First-principles data

| Formula | Space group | Case | Functional | Remark | Result |
|---|---|---|---|---|---|
| Ga<sub>3</sub>AlP<sub>4</sub> | P-43m | silver substituting for aluminum (Ag<sub>Al</sub>), alloy with an ordered atomic arrangement | DFT (r2SCAN) | this charge state isn't settled | Q<sub>Bader</sub>(Ag), q = 0 0.18 e |
| (100) surface of AgCl | - | top Ag atom (originally bonded to 4 Cl) carrying 1 py (py = pyridine), cell area 1.81 nm² | r²SCAN+rVV10 | the whole slab distorted, so it may not be the real surface | Bader atomic charge of Ag 0.60 e; total net charge on the ligands (Bader) 0.12 e; outward displacement of the Ag atom 0.10 Å; shortest bond distance from the Ag atom to the surface 2.52 Å; number of unbroken bonds between the Ag atom and the surface 1 |
| zinc-blende BN | - | silver interstitial (Ag<sub>i</sub>) | DFT (r2SCAN) | may be far off, from a poor partition | Q<sub>Bader</sub>(Ag), q = +2 0.75 e |